We ran transition-state theory on optB88-vdW//r2SCAN+rVV10 (no better than guessing on published processes) on the initial uptake of tetrakis(dimethylamido)hafnium after the inhibitor acetylacetone (enol) (100 Pa; a full layer wherever it stays) on uncovered W(110) compared with OH/NH-terminated β-Si3N4(0001) (6.0 and 6.0 per nm² respectively) (precursor gas at 10 Pa) (remark: r2SCAN+rVV10 missed its lab check on sticking probabilities; first steps on ideal surfaces, not a film's selectivity; the slab has a lower form; this approach missed its lab check on selectivity; uptake on W(110) may be too high) and found that its log10 of the uptake rate on W(110) over that on hydroxylated Si3N4 (150 °C) is -20.7, its log10 of the uptake rate on W(110) over that on hydroxylated Si3N4 (250 °C) is -18.8 and its log10 of the uptake rate on W(110) over that on hydroxylated Si3N4 (350 °C) is -17.4.